First-principles data

When TaPt2 (space group Immm, orthorhombic) (strained +3.6% in shear between [100] and [010]) is calculated with DFT (PBEsol), the average DOS within approximately ±0.2 eV of the Fermi level is 0.509 states/eV per atom, the average band velocity magnitude at EF is 6.202 10⁵ m/s, the E_strain is 10.30 meV per atom and the τ is 5.897 GPa. We ran hybrid DFT (HSE06) on HfTaNbC2 (space group Imm2, orthorhombic) (+2% biaxial strain in (001), no Poisson relaxation) and found that its average DOS within approximately ±0.2 eV of the Fermi level is 0.259 states/eV per atom, its E_strain is 21.10 meV per atom and its mean in-plane stress (negative in compression) is 11.49 GPa. We ran DFT (LDA) on Hf2ZrS4Te2 (space group P3m1, trigonal) (under 4 GPa) and found that its average DOS within approximately ±0.2 eV of the Fermi level is 0.283 states/eV per atom. We ran hybrid DFT (HSE06) on KNaGa2Si2 (space group P4mm) (remark: doubtful) and found that its average DOS within approximately ±0.2 eV of the Fermi level is 0.077 states/eV per atom. We ran r2SCAN+D3(BJ)-ATM on NbTi3CN3 (space group P3m1, trigonal) and found that its average DOS within approximately ±0.2 eV of the Fermi level is 0.397 states/eV per atom, its near-EF spin polarization is 51.13 % and its largest atomic spin magnetic moment is 0.595 Bohr magnetons. When CaAu5Zn (space group I-4m2, tetragonal) (at the lattice parameters of SrAu5Zn) is calculated with HSE12s+SOC (remark: doubtful), the average DOS within approximately ±0.2 eV of the Fermi level is 0.324 states/eV per atom. When MgLu2IrO6 (space group R-3, rhombohedral) is calculated with DFT (r2SCAN), the average DOS within approximately ±0.2 eV of the Fermi level is 0.444 states/eV per atom, the near-EF spin polarization is -91.64 % and the largest atomic spin magnetic moment is 0.517 Bohr magnetons. When Ti3Mn (space group Immm, orthorhombic) (under 1.5 GPa) is calculated with BEEF-vdW, the average DOS within approximately ±0.2 eV of the Fermi level is 0.962 states/eV per atom and the average band velocity magnitude at EF is 2.651 10⁵ m/s. When BaCoNiP2 (space group I-4m2, tetragonal) is calculated with rev-vdW-DF2+SOC, the average DOS within approximately ±0.2 eV of the Fermi level is 0.920 states/eV per atom, the largest atomic spin magnetic moment is 0.296 Bohr magnetons and the magnitude of the largest atomic orbital magnetic moment is 0.024 Bohr magnetons. When ZrTa2MoB4 (space group Pmm2, orthorhombic) is calculated with TPSS, the average DOS within approximately ±0.2 eV of the Fermi level is 0.212 states/eV per atom. When CaGe2Zn2 (space group I4/mmm, tetragonal) is calculated with DFT (PBEsol), the average DOS within approximately ±0.2 eV of the Fermi level is 0.333 states/eV per atom, the Drude ħω_p (rms average over x, y and z) is 4.379 eV, the free-carrier plasma energy in the ab plane is 4.538 eV, the Drude ħω_p (c-axis component) is 4.043 eV, the ρ0λ averaged over transport directions is 18.62 10⁻¹⁶ Ω m² and the basal-plane ρλ is 18.94 10⁻¹⁶ Ω m². We ran rev-vdW-DF2 on Cs2KAuF6 (space group Fm-3m, cubic) (remark: doubtful: a missing or small moment may come from starting with too little spin, or none) and found that its average DOS within approximately ±0.2 eV of the Fermi level is 1.042 states/eV per atom. We ran DFT (LDA) on AgMnO2 (space group C2/m, monoclinic) (+2% biaxial strain in (100), no Poisson relaxation) (remark: not the ground state) and found that its average DOS within approximately ±0.2 eV of the Fermi level is 0.193 states/eV per atom, its average band velocity magnitude at EF is 2.061 10⁵ m/s, its near-EF spin polarization is 30.65 % and its largest atomic spin magnetic moment is 3.567 Bohr magnetons. When NbPtAl2 (space group P4/mmm, tetragonal) (uniaxial [001] strain of +1.5%, laterally clamped) is calculated with SCAN (remark: doubtful: it relaxed to a cell whose proportions differ from the given one's by over 8%), the average DOS within approximately ±0.2 eV of the Fermi level is 0.423 states/eV per atom, the average band velocity magnitude at EF is 5.311 10⁵ m/s, the E_strain is 2.488 meV per atom and the applied uniaxial stress (σ > 0 for tension) is 3.274 GPa. When cubic Laves phase ScNi2 is calculated with HSE12s, the average DOS within approximately ±0.2 eV of the Fermi level is 0.516 states/eV per atom. We ran PBEsol+SOC on BaLaMnO4 (space group I4mm, tetragonal) and found that its average DOS within approximately ±0.2 eV of the Fermi level is 0.161 states/eV per atom, its largest atomic spin magnetic moment is 3.574 Bohr magnetons and its magnitude of the largest atomic orbital magnetic moment is 0.014 Bohr magnetons.